Within HSE06+D3, boron triiodide in P6_3/m, hexagonal (at 8 GPa) is found to have a calculated bandgap of 2.54 eV.

Within HSE06 hybrid DFT, Ga3P2As in Pmn2_1, orthorhombic is found to have a calculated bandgap of 2.03 eV.

Within DFT-LDA, Cu2InScO4 in C2/m, monoclinic (at the lattice parameters of Cu2InAlO4) is found to have a calculated bandgap of 1.37 eV.

Within DFT (PBEsol), HfZrMo2Ge2 in I4mm is found to have a calculated bandgap of 0.00 eV.

KRbGeAs2 in Ima2, orthorhombic was studied in r2SCAN meta-GGA, where its calculated bandgap equals 1.16 eV.

Cd3ZnS4 in P-43m was studied in TASK, where its calculated bandgap equals 2.81 eV.

Within HSE06 hybrid DFT, TaNi in P2_1/m, monoclinic is found to have a calculated bandgap of 0.00 eV.

HfTiSi2O8 in I-4m2 was studied in PBEsol+U, where its calculated bandgap equals 2.78 eV.

Within DFT-LDA, Pd5Li in Cmmm, orthorhombic is found to have a calculated bandgap of 0.00 eV.

Ag2CdSiSe4 in I-42m, tetragonal (-1% [001] uniaxial strain) was studied in HSE06 hybrid DFT, where its calculated bandgap equals 1.35 eV.

Nb2Ru in P4/mmm was studied in AM05, where its calculated bandgap equals 0.00 eV.

Within HSE06+D3(BJ), ZnS2C2O6F6 in R-3 is found to have a calculated bandgap of 8.13 eV.

InAlN2 in R-3m (at 7.5 GPa) was studied in HSE06 hybrid DFT, where its calculated bandgap equals 3.43 eV. Experimentally, Al0.5In0.5N (alloy, wurtzite, P63mc) has an optical gap of 2.56 eV (film, sputtered on sapphire, degenerate n-type 10^20-10^21 cm-3, Burstein-Moss shifted).

Within RS-DDH, SrCdS2O8 in P-3m1 is found to have a calculated bandgap of 8.20 eV.

laitakarite (Bi4Se2S) (at 3 GPa) was studied in r²SCAN+rVV10, where its calculated bandgap equals 0.00 eV.

Within GW (G0W0@r²SCAN), zinc silicon nitride in R3m, rhombohedral (at 3 GPa) is found to have a calculated bandgap of 2.31 eV.

Within r2SCAN meta-GGA, Sn6SiO8 in F-43m, cubic (at 5 GPa) is found to have a calculated bandgap of 1.19 eV.

Within r2SCAN meta-GGA, Pb5STe4 in R-3m, rhombohedral is found to have a calculated bandgap of 0.94 eV.

Within DD-PBE0, B3 beryllium telluride is found to have a calculated bandgap of 2.74 eV. Experiment gives it a band gap of 2.8 eV (zinc blende, 300 K, indirect, optical reflection).

Within DFT (PBEsol), Mo3Ni2 in C2/m (on the lattice of Fe3Ni2) is found to have a calculated bandgap of 0.00 eV.

Within HSE06 hybrid DFT, monoclinic tungsten trioxide in P2_1/c, monoclinic is found to have a calculated bandgap of 2.67 eV. Experiment gives it a band gap of 2.6 eV.

Within HSE06 hybrid DFT, L12 Au3Ni in Pm-3m, cubic is found to have a calculated bandgap of 0.00 eV.

Cs5H3F2 in C2/m (-2.4% biaxial strain in the (001) plane) was studied in PBE0-1/3, where its calculated bandgap equals 5.15 eV.

Within mBEEF, NiMnCr4Se8 in F-43m, cubic is found to have a calculated bandgap of 0.00 eV.

Mg5ZnO6 in P-6m2 was studied in HSE06 hybrid DFT, where its calculated bandgap equals 4.39 eV.

VWIr2 in Cmmm, orthorhombic was studied in r2SCAN meta-GGA, where its calculated bandgap equals 0.00 eV.

Within HSE06 hybrid DFT, Ba2H3Br in P-3m1 is found to have a calculated bandgap of 3.09 eV.

MgAgAuGeS4 in I-4, tetragonal was studied in r2SCAN meta-GGA, where its calculated bandgap equals 1.23 eV.

Within HSE06 hybrid DFT, Ba3In2As3P in C2, monoclinic (at 4 GPa) is found to have a calculated bandgap of 1.53 eV.

Within DFT (PBEsol), chalcopyrite cadmium tin phosphide ([110], [001] shear strain component = +3%) is found to have a calculated bandgap of 0.28 eV. In experiments on unstrained CdSnP2 (I-42d), the band gap is 1.23 eV (77 K, direct, A transition, photoluminescence).

CuNbO3 in C2/m, monoclinic was studied in DD-RSH-CAM, where its calculated bandgap equals 3.07 eV. Measurements on it find a band gap of 2.0 eV (approximate value).

Within DFT-LDA, CsInH4 in F-43m is found to have a calculated bandgap of 3.74 eV.